DFT results

formula	space group	case	theory	cell volume per atom [Å³ per atom]
Au₃Pt	C2/m, No. 12	biaxially strained by -2.4% in the (001) plane	PBEsol	16